DFT results

Calculations on Zn2NiWO6 (space group P21/c) with r2SCAN+U shifted to the HSE06 gap yield a RI at 589 nm (56° from the c axis) of 2.31, a real part of the refractive index for E ∥ b at 589 nm of 2.43 and a refractive index for 589 nm light polarised at an angle of 22° to the a-axis of 2.46.
Calculations on gadolinium-155 Mössbauer spectra of GdAs (gadolinium arsenide) (space group Fm-3m) with r2SCAN+rVV10 yield a δ(Gd) relative to the SmPd3 source of 0.53 mm/s, a Gd quadrupole coupling constant of -0.08 mm/s, a main component Vzz of the EFG tensor at Gd of -0.178 ×10²¹ V/m² and a quadrupole asymmetry parameter for gadolinium of 0.00.
Calculations on Cu2FeF6 (space group P21/c) with r2SCAN+U yield a nearest-neighbour Cu–F distance of 1.89 Å and a nearest-neighbour Fe–F distance of 1.99 Å.
With r2SCAN+rVV10, we obtain for Sr2PI (space group R-3m) a conduction-band effective mass of 0.44 m_0.
Calculations on BaN2 (space group C2/c) with r2SCAN meta-GGA yield a C44 of 52.3 GPa, a C55 of 38.6 GPa, a C66 of 36.3 GPa, a C15 of -15.4 GPa, a C25 of 21.3 GPa and a C35 of 1.5 GPa.
With r2SCAN+U, we obtain for Mg2FeTaO6 (space group P21/m) a ΔHf of -2.72 eV/atom.
With r2SCAN meta-GGA, we obtain for Tl2Ag2NpS4 (space group C2/m) a volume of 24.5 A^3/atom.
Calculations on Na3Tl(TeO3)2 (space group P-3) with r2SCAN meta-GGA yield an electron effective mass in the ab plane of 0.75 m_0 and a conduction-band effective mass along c of 7.9 m_0.
With HSE06 hybrid DFT, we obtain for K6HF5 (space group C2/m) a calculated smallest valence-to-conduction band separation at the same k-point of 5.99 eV and a calculated band gap in the presence of spin-orbit coupling of 5.81 eV.
Calculations on BaGd2PtO5 (space group P4/mbm) with r2SCAN meta-GGA yield a Pugh ratio (K/G) of 2.30, a longitudinal speed of sound of 4.95 km s⁻¹, a shear sound velocity of 2.59 km s⁻¹, a Debye sound velocity vD of 2.90 km s⁻¹, a Debye temperature TD of 355 K and an amorphous limit of the lattice thermal conductivity of 0.95 W m-1 K-1.
With HSE06 hybrid DFT, we obtain for La2MnRhO6 (space group C2/m) a calculated smallest valence-to-conduction band separation at the same k-point of 1.67 eV.
With r2SCAN+rVV10, we obtain for KCdI2Br (space group P21/m) a nearest-neighbour Cd–Br distance of 2.66 Å, a nearest-neighbour Cd–I distance of 2.93 Å and a nearest-neighbour K–Br distance of 3.18 Å.
With r2SCAN meta-GGA, we obtain for YHfCu4 (space group P4/mmm) an imaginary part of the interband dielectric function at 3 eV of 12 and an imaginary part of the interband dielectric function at 5 eV of 11.
With r2SCAN meta-GGA, we obtain for SrInSi (space group C2/m) a Sr 4d projected DOS at the Fermi level (states/eV per Sr atom) of 0.37, an In 5s projected DOS at the Fermi level (states/eV per In atom) of 0.050, an In 5p projected DOS at the Fermi level (states/eV per In atom) of 0.31 and a Si 3p projected DOS at the Fermi level (states/eV per Si atom) of 0.20.
Calculations on Ni2CoAl (space group F-43m) with r2SCAN meta-GGA yield a CIE 1976 lightness of 80, an a* (CIELAB colour) of 5, a CIELAB yellow-blue coordinate b* of 4 and a colour coordinate C* (CIELAB) of 6.
With r2SCAN+rVV10, we obtain for CsHgNbCl6 (space group P312) a volume of 35.4 A^3/atom.